First-principles data

At the transition-state theory on r2SCAN+rVV10 (no better than guessing on published processes) level, the initial uptake of tricarbonyl(trimethylenemethane)ruthenium with no inhibitor on bare Ru(0001) versus dried amorphous SiO2, with strained, exposed Si and 1.4 free OH per nm² (precursor at 10 Pa) (remark: this method missed its lab check on sticking probabilities; first steps on ideal surfaces, not a film's selectivity; one patch of a glass that a learned potential made; the limits are for a further step that takes 1 s or no time; the slab has a lower form; this approach missed its lab check on selectivity; uptake on Ru(0001) may be too high; uptake on dried SiO2 is rough) shows a lower limit of log10 of the uptake rate on Ru(0001) over that on dried SiO2 (250 °C) of 7.6, a lower limit of log10 of the uptake rate on Ru(0001) over that on dried SiO2 (350 °C) of 7.2, a upper limit of log10 of the uptake rate on Ru(0001) over that on dried SiO2 (250 °C) of 10.7 and a upper limit of log10 of the uptake rate on Ru(0001) over that on dried SiO2 (350 °C) of 11.8.